Simulation summary

Within DLPNO-CCSD(T)/CBS//B3LYP-D4 plus ωB97M-V/SMD solvation, the acid-hydrolytic rupture of the Si–N linkage of Si(NH₂)₃-NHSiH₃ (a molecular model of silicon nitride) by H₃O⁺ in aqueous media (plus 3 explicit H2O, etchant conc. 1 M, proceeding associatively) (remark: this method missed its lab check) is found to have a ΔGRC relative to isolated reactants (T = 25 °C) of -23.0 kJ mol⁻¹, an activation free energy from the separated reactants to the first transition state (Si–O bond formation) at 25 °C of -0.6 kJ mol⁻¹, a Gibbs free energy of the first intermediate (adduct) relative to the separated reactants at 25 °C of -18.8 kJ mol⁻¹, a relative Gibbs energy of TS2 (3 H transfers, 25 °C, separated reactants = 0) of 5.3 kJ mol⁻¹, a relative free energy at 25 °C of the adduct formed as the second intermediate, with the sum of the isolated reactants set to zero of -76.1 kJ mol⁻¹ and a free energy of the Si–O bond-forming transition state TS3 relative to the isolated reactants at 25 °C of -17.9 kJ mol⁻¹.
The Fᵢ–Sn_In pair in bixbyite diindium trioxide [Ia3̄] (charge 0, on the In site with 6 O at 2.18 Å, atom: Sn with 6 O at 2.01 to 2.11 Å, part of the defect) was studied in r2SCAN ΔSCF (remark: such values missed their lab check, which had only other elements), where its Sn 3d core-level binding energy shift relative to substitutional Sn on the In site in charge state +1 equals -0.44 eV, its initial-state Sn 3d binding-energy shift with respect to the Sn_In defect with charge +1 equals -0.45 eV and its final-state relaxation contribution to the Sn 3d BE shift (reference: Sn on the In sublattice at charge +1) equals 0.01 eV.
Within ωB97M-V/C-PCM//B3LYP-D4, the aqueous cleavage of the Si-O bond of SiH2(SiH3)-OH (a cluster model of silicon) by HF with H3O⁺ (3 further explicit waters, etchant at 1 mol/L, its parts already together, associative path) (remark: this method missed its lab check) is found to have a ΔGRC relative to isolated reactants (T = 25 °C) of 29.3 kJ mol⁻¹, a free energy of TS1 with respect to the isolated reactants at 25 °C (Si–F formation with 2 H transfers) of 51.1 kJ mol⁻¹, a free energy ΔG of the reaction intermediate referenced to infinitely separated reactants (adduct, 25 °C) of 14.0 kJ mol⁻¹ and a free energy of the product complex with respect to the isolated reactants at 25 °C of -2.3 kJ mol⁻¹.
Within rev-vdW-DF2, HNMe2 adsorbed on bare CoSi2(111), ending in a Si-Co-Si trilayer (molecular adsorption, coverage 0.91 nm⁻²) is found to have a shortest N(adsorbate)-Si(surface) bond length of 2.01 Å.
gaseous Ag(Me-amd) (name: (N,N'-dimethylacetamidinato)silver) was studied in ωB97X-D3(BJ), where its minimum Ag–N distance between central atom and ligand equals 2.254 Å, its largest Ag–N separation between centre and ligand equals 2.259 Å and its θ(N–Ag–N) equals 60 deg.
An ordered monolayer of the alkyne C10H18 (R-C≡CH → RCC* + ½ H2, R = octyl) on bare Cu(100) (4.51 molecules per nm², 2 per cell) was studied in optB88-vdW on rev-vdW-DF2 geometries (remark: not checked against measurements), where its SAM formation energy per molecule vs the unfunctionalized surface and gas-phase precursor (negative if exothermic) equals -1.79 eV.
An O atom (of a hydroxyl; neighbours Zn at 1.94 Å (which has 4 O), Zn at 2.22 Å (5 O), In at 2.26 Å (6 O); H at 0.991 Å; 0.99 Å from the defect) at interstitial H (charge +1; as a hydroxyl; nearest metals Zn at 2.2 Å, Zn at 2.3 Å, Zn at 2.4 Å, In at 2.8 Å and In at 2.9 Å) in amorphous InGaZnO_x (In/Ga/Zn molar ratio 5/1/6) (broadened by 1 eV, energy scale aligned to the experimental peak of ZnO) was studied in r2SCAN with half a core hole (remark: such values missed their lab check; a learned potential made the glass), where its E_onset (O K-edge, σ = 0.25 Mb) equals 533.37 eV, its spectral centroid Ec of the oxygen K-edge absorption in the range 528 to 548 eV equals 539.97 eV, its energy of the 1st of 4 peaks in the oxygen K-edge X-ray absorption spectrum equals 537.0 eV, its O K-edge photoabsorption peak location (no. 2 of 4) equals 539.0 eV, its O K-edge XANES peak position (peak 3 of 4) equals 540.6 eV and its E_peak (O K-edge XAS, peak 4 of 4) equals 543.6 eV.
The reaction Ge-S + H2O → Ge-OH + H-S of one molecule with one Ge-S bond in vitreous GeS₂ (site selected as typical, Ge–S distance 2.22 Å, first shell of 4 S for the attacked Ge and 2 Ge for the leaving S, Ge–S–Ge = 100°) was studied in r2SCAN+rVV10 (remark: this method missed its lab check on reaction energies; a learned potential made the glass), where its ΔrE relative to the infinitely separated molecule and glass, negative if exoergic equals 0.52 eV.
An As_O center in low quartz (silicon(IV) oxide) (M_tot = 0 μ_B at q = +1, M_tot = 1 μ_B at q = 0) was studied in DD-r2SCAN (remark: the spin is unsure; a lower electronic state was found; a lower state was found), where its generalised configuration coordinate offset ΔQ between the +1 and 0 charge states equals 2.83 amu^½ Å and its max. atomic displacement, +1/0 equals 0.24 Å.
Within r²SCAN, interstitial N₂ in a-InGaZnO with In:Ga:Zn = 1:2:1 (charge 0, as an N2 molecule, with N bonded to no metal, and N bonded to In at 2.50 Å) (remark: a learned potential made the glass) is found to have a N–N bond length of 1.093 Å, a highest harmonic vibrational frequency of the defect atoms (host fixed) of 2397 cm^-1 and a mean Bader charge on those nitrogen atoms of -0.03 e.
Within PBEsol at r2SCAN's lattice, the Hᵢ–N_O pair in α-aluminum(III) oxide [R3̄c] (charge +1, C1 symmetry, local vibrational mode: the 2nd highest of 2, a bend or wag of H across its bond to N) is found to have a harmonic frequency of 1145 cm^-1.
An O atom (neighbours In at 2.03 Å (which has 5 O), In at 2.04 Å (5 O), In at 2.36 Å (6 O); 3.99 Å from the defect) at an O vacancy (charge 0; the missing O was bonded to 1 In, 1 Ga and 2 Zn; nearest metals In at 1.6 Å, Zn at 1.8 Å, Ga at 2.3 Å, Zn at 2.8 Å and Ga at 3.4 Å) in amorphous phase of InGaZnO₄ (270 K/ps quench) was studied in r2SCAN ΔSCF (remark: not checked against measurements; a learned potential made the glass), where its O 1s BE shift vs. mean O BE of the defect-free film equals -1.01 eV.
interstitially incorporated Ru in amorphous Hf₂Si₂O₅N₂ (net charge +1, mean of per-cell minimum-energy sites) was studied in r²SCAN (remark: a learned potential made the glass), where its net atomic charge of Ru from Bader analysis equals 0.64 e and its spin moment of the whole cell (N↑ − N↓) equals 1 Bohr magnetons.
BCl₃ adsorbed on TiN(111) terminated by a NH monolayer that continues the N sublattice (molecular adsorption, coverage 1.08 nm⁻²) was studied in RPA@PBEsol//r2SCAN+rVV10 (remark: not checked against measurements; an idealized termination), where its energy of adsorption, negative when adsorption is favorable equals -0.81 eV.
The 13 O atoms (those within 4 Å of the defect) at an O vacancy holding one H (charge -1; as H on metal; the missing O was bonded to 1 In, 1 Ga and 1 Zn; nearest metals Ga at 2.1 Å, Zn at 2.3 Å, Zn at 3.1 Å, In at 3.4 Å and Zn at 3.5 Å) in amorphous InGaZnO_x (In/Ga/Zn molar ratio 1/3/6) was studied in r²SCAN (remark: not checked against measurements; a learned potential made the glass; it may ionize in a larger cell; metals trap two of the electrons, and in HSE06 such forms are almost never as stable as charge +1; without the cell's charged background, about 0.2 eV higher per unit of positive charge), where its average initial-state O 1s BE shift vs. the same atoms in the defect-free cell equals -0.03 eV.
Within HISS, oxygen vacancy (V_O) close to the interface between amorphous Al₂O₃ and amorphous InGaZn₄O₇ (distance to interface 2 = 3.0 Å, in a-Al₂O₃, Al coordination number 3) (remark: one site in one model; shallow levels aren't counted; includes a wider rearrangement of the stack; a lower structure may be missing) is found to have a stable charge state across the a-InGaZn₄O₇ band gap of 2 e.
Within r²SCAN, a La_Si center in zinc-blende GeSi is found to have a number of unpaired electrons per defect of charge +1 of 0.0, a number of unpaired electrons per defect of charge 0 of 1, a number of unpaired electrons per defect of charge -1 of 0.0 and a La site-projected magnetic moment inside the PAW augmentation sphere, defect charge 0 of 0.06 Bohr magnetons.
Within rev-vdW-DF2//r2SCAN+rVV10, initially bare W(110), after adsorbing 1.2 H per nm² (0.85 nm² cell) (remark: r2SCAN+rVV10 missed its lab check on level shifts) is found to have a φ of 4.98 eV and a work function change relative to the unmodified surface of -0.02 eV.
the gas-phase dissociation Si(NMe2)3(NEtMe) → Si(NMe2)3 + NEtMe was studied in ωB97M-V//ωB97X-D3(BJ) (remark: not checked against measurements), where its bond dissociation energy at 0 K equals 4.31 eV.
Within HSE06 on r2SCAN geometries, an O atom (bonded to 2 Ga and 1 Zn; 2.75 Å from the defect) (the lower in coupling of 2 such) at interstitial H (charge -1; as H on metal; nearest metals Ga at 1.6 Å, Zn at 1.8 Å, Ga at 2.9 Å, Ga at 3.2 Å and Zn at 3.2 Å) in amorphous Ga-Zn-O with Ga:Zn = 2:1 (remark: such values missed their lab check; a learned potential made the glass; usually not the lowest form at this charge; includes a lasting rearrangement of the glass) is found to have a C_Q (e²qQ/h) of ¹⁷O of 4.43 MHz.
Within PBEsol on r2SCAN geometries, vacancy-assisted Ru migration in tungsten monocarbide (WC) [P6̄m2] (on the W sublattice, in a pair with one W vacancy) (remark: the same calculation in r2SCAN missed its lab check) is found to have an Ea for diffusion at constant cv of 3.93 eV.
Within HSE06 ΔSCF on r2SCAN+rVV10 geometries, a surface Hf atom (bonded to 6 O, and to Cl of the adsorbate; 1.6 Å below the adsorbate-free surface's top heavy atom; one of 2 alike) beside the adsorbed product of the step O-H* + TaCl5 → O-TaCl4* + HCl on OH-terminated m-HfO₂(1̄11) (terminal OH: 2.3 nm⁻², bridging OH: 2.3 nm⁻²) (θ = 0.76 nm⁻²) (remark: its lab check passed, but had no case like this; its calibration, in a metal, may not carry over; the product may have lower forms; less sure for a transition metal in a compound) is found to have a Hf 4f7/2 core-level binding energy (CLBE, from the surface's pre-adsorption vacuum level, aligned to one measured peak) of 21.56 eV.
Within PBE0-D3(BJ), gaseous Cu(iPr-fmd)2 (iPr-fmd: N,N'-diisopropylformamidinato) is found to have a permanent dipole moment of 0.00 D, a HOMO energy level of -5.54 eV, a calculated HOMO-LUMO energy gap of 3.86 eV, a zero-point vibrational energy of 1135.5 kJ mol⁻¹, a standard entropy S° at 298 K of 689 J/(mol K) and a harmonic frequency of the strongest IR band of 1660 cm^-1.
The reaction Si-H* + HfCl4 → Si-Cl* + HfHCl3 on (0001)-oriented β-Si₃N₄ surface exposing 6.0 Si-H sites/nm² and 6.0 NH sites/nm² (in-plane cell area 1.50 nm²) was studied in r2SCAN+rVV10, where its bond distance of the new Si-Cl bond in the final state equals 2.09 Å.